Computed values

At the PBEsol + Landauer transport level, Mn substituting for Al at the (101)[010] symmetric tilt grain boundary in θ-CuAl2 (4.34 solute atoms per nm²) (remark: the same calculation in r2SCAN missed its lab check on pure metals' clean boundaries; a lower structure of the clean boundary exists; what a magnetic solute adds depends strongly on the functional; may not be converged) shows a specific resistance of one spin channel alone (spin up) of 1.61 fΩ m² and a specific resistance of one spin channel alone (spin down) of 2.23 fΩ m².
At the ωB97X-D3(BJ) level, an intermediate in the gas-phase oxidative addition of SiH4 to RhCl3 to give RhH(SiH3)Cl3 (singlet, both breaking and forming bonds present) (remark: a ground state's spin is unsure) shows an entropy at 298 K and 1 bar relative to the separated reactants of -149.8 J/(mol K).
According to PBE0-D3(BJ), the gas-phase reaction Co(guan)2 → Co(guan) + guan (guan: N,N'-diisopropyl-2-dimethylamidoguanidinato) (remark: a ground state's spin is unsure) has a Co-N distance to the leaving ligand in the reactant of 2.016 Å, a total Wiberg-Mayer bond order to the leaving ligand of 0.69, a Bader charge on the leaving ligand in the reactant of -0.60 e and an electronic dissociation energy to unrelaxed fragments of 492 kJ/mol.
At the r²SCAN level, tetragonal (P42/nmc) Hf0.5Zr0.5O2 with Ba on 3.12% of the cation sites and compensating vacancies on 1.56% of the O sites (clamped to the polar phase's (111) plane at 0% biaxial strain, in its own lowest orientation, one quasi-random Zr16Hf15BaO63 cell) (remark: the same calculation in r2SCAN+rVV10 missed its lab check; the tetragonal cell is distorted, and is tetragonal only on average) shows a mean static permittivity (at fixed strain) of 34.4, a static permittivity normal to the film (at fixed strain, with its fourfold axis at about 55° to the film's normal) of 30.6, a lowest principal static permittivity (at fixed strain) of 28.2, a middle principal static permittivity (at fixed strain) of 30.4 and a highest principal static permittivity (at fixed strain) of 44.5.
At the RPBE on rescaled rev-vdW-DF2 geometries level, Ta substituting for one Al atom at a depth of 4.7 Å in Al(111) (remark: the same calculation in rev-vdW-DF2 missed its lab check on pure metals) shows a substitution energy (Ta taken from solid Ta, Al returned to solid Al) of -0.83 eV.
At the RPBE on rescaled r²SCAN geometries level, an isolated [111] nanowire with a diameter of 0.57 nm, made of Nb (Im-3m, no. 229) (4 atoms per unit cell, T = 300 K, transport along the wire axis) (remark: not checked against measurements) shows a ballistic conductance of 4.52 G₀, a ballistic conductance per cross-sectional area of 1.36 ×10¹⁵ S/m², a ratio to the bulk's ballistic conductance per area of 0.739, a ratio to the bulk's conductivity (at the same constant relaxation time) of 0.537 and a share of the ballistic conductance in the majority spin channel of 56 %.
According to HSE06-D3(BJ)//r²SCAN+rVV10, the reaction O-SiH2(NEt2)* + H2O + H2O → O-SiH2(OH)* + HNEt2 + H2O (co-reactant's ligand exchange; following O-H* + SiH2(NEt2)2 → O-SiH2(NEt2)* + HNEt2; the grafted Si is bonded to one O of the surface) on hydroxylated α-cristobalite SiO2(101) with 4.9 single silanols per nm² (surface cell area 1.63 nm²) (remark: not checked against measurements) has a co-adsorption energy of both molecules before reaction (negative if bound) of -1.11 eV, a reaction energy (from the separated reactants to the separated products) of -0.40 eV, a reaction energy (from the separated reactants to the separated products, at the best site found) of -0.45 eV, a reaction energy (from the separated reactants to the adsorbed products, before desorption) of -1.12 eV and a desorption energy of both gaseous products of 0.72 eV.
According to r²SCAN with HSE06 band edges, Mo on C's site in C (Fd-3m) has a lowest stable charge of -1 e.